Computed values

Formula  Space group  Case  Theory  Result
Ni13Cu3  Amm2  Co incorporated on the Ni sublattice (site 2 of 7), site fraction 1/26  DFT (PBEsol)  average DOS within approximately ±0.4 eV of the Fermi level 1.397 states/eV per atom; spin polarisation in the vicinity of the Fermi level -56.85 %; net spin magnetisation per cell 15.39 μ_B; maximum spin magnetic moment on a single atom 1.766 μ_B
YRuSi  P4/nmm  Ti substituting for Ru, 1 in 8  r2SCAN+SOC  average DOS within approximately ±0.4 eV of the Fermi level 0.667 states/eV per atom
ScZrFeGe2  C2/m  -  DFT-LDA  average DOS within approximately ±0.4 eV of the Fermi level 0.758 states/eV per atom
Zr3In  P63/mmc  Cd incorporated on the In sublattice (site 2 of 2), site fraction 1/8  r2SCAN meta-GGA  average DOS within approximately ±0.4 eV of the Fermi level 0.926 states/eV per atom
BaAgZn2  R3m  neutral vacancy on the Zn sublattice (site 1 of 2), 32-atom supercell  DFT (PBEsol)  average DOS within approximately ±0.4 eV of the Fermi level 0.602 states/eV per atom
Ni2Ge  P-62m  -  SCAN+rVV10  average DOS within approximately ±0.4 eV of the Fermi level 0.453 states/eV per atom
Ag3BiTe4  C2/m  S incorporated on the Te sublattice (next to 4 Ag and 2 Bi), site fraction 1/12  DFT (PBEsol)  average DOS within approximately ±0.4 eV of the Fermi level 0.431 states/eV per atom
RuPdAs  F-43m  -  DFT (PBEsol)  average DOS within approximately ±0.4 eV of the Fermi level 0.487 states/eV per atom
Ca3Mg3In8  C2/m  neutral O in an interstitial position, 28-atom supercell  r2SCAN meta-GGA  average DOS within approximately ±0.4 eV of the Fermi level 0.299 states/eV per atom
BaPdGa  P63/mmc  -  DFT (PBEsol)  average DOS within approximately ±0.4 eV of the Fermi level 0.764 states/eV per atom
Mo  -  substitutional Ti impurity, site fraction 1/32  BEEF-vdW  average DOS within approximately ±0.4 eV of the Fermi level 0.651 states/eV per atom
Hf6GeAs2  P31m  -  r2SCAN meta-GGA  average DOS within approximately ±0.4 eV of the Fermi level 0.393 states/eV per atom